Simulation summary

We ran HSE06+D3(BJ) on Mo2Se8TaW [Imm2, No. 44] and found that its DOS within ~0.4 eV of E_F is 0.185 states/eV per atom.
We ran LDA on a (100)-oriented surface of beta-Cu4Ti (4.5-Å-thick slab) and found that its DOS within ~0.4 eV of E_F is 0.633 states/eV per atom.
We ran r2SCAN+D3(BJ)-ATM on vanadium substituting for platinum in CuF6Pt [R-3, No. 148] (1 out of 4) and found that its DOS within ~0.4 eV of E_F is 0.319 states/eV per atom, its spin polarization near the Fermi level is -91.41 %, its M_tot per cell is 3 Bohr magnetons and its largest local spin magnetic moment μ_spin is 0.713 Bohr magnetons.
When a neutral scandium-on-gallium antisite (Sc_Ga) (site 1 of 3) in Ga3GeSc4 [Pmm2, No. 25] (32-atom simulation cell) is calculated with LDA, the DOS within ~0.4 eV of E_F is 0.770 states/eV per atom.
We ran PBEsol on a neutral magnesium-site vacancy (V_Mg) in BMgRh3 [Amm2, No. 38] (30-atom simulation cell) and found that its DOS within ~0.4 eV of E_F is 0.690 states/eV per atom.
When lithium substituting for cerium (Li_Ce) in CeFe2P2 [I4/mmm, No. 139] (1 out of 5) is calculated with PBEsol, the DOS within ~0.4 eV of E_F is 1.256 states/eV per atom.
We ran HSE06 on a neutral Ag vacancy in Nb2MoRu4Ag [P4/mmm] (32-atom cell) and found that its DOS within ~0.4 eV of E_F is 0.478 states/eV per atom.
We ran PBEsol on Hf substituting for Ta in Ta [Im-3m] (1 in 32) and found that its DOS within ~0.4 eV of E_F is 1.295 states/eV per atom.
We ran BEEF-vdW on a neutral boron-on-rhodium antisite (B_Rh) (site 3 of 4) in B3Cu2Rh4 [Amm2, No. 38] (36-atom simulation cell) and found that its DOS within ~0.4 eV of E_F is 0.324 states/eV per atom.
We ran LDA on Co substituting for Al in PdAl2 [Fm-3m] (1 in 16) and found that its DOS within ~0.4 eV of E_F is 0.424 states/eV per atom, its M_tot per cell is 0.000 Bohr magnetons, its largest local spin magnetic moment μ_spin is 0.000 Bohr magnetons and its spin polarization near the Fermi level is -5.26 %.
When Ba3NbCr2O9 [P-3m1] is calculated with PBEsol, the DOS within ~0.4 eV of E_F is 0.361 states/eV per atom and the largest local spin magnetic moment μ_spin is 1.865 Bohr magnetons.
When LuFe4B [P6/mmm] is calculated with r2SCAN+rVV10, the DOS within ~0.4 eV of E_F is 0.479 states/eV per atom, the spin polarization near the Fermi level is -29.50 % and the largest local spin magnetic moment μ_spin is 2.766 Bohr magnetons.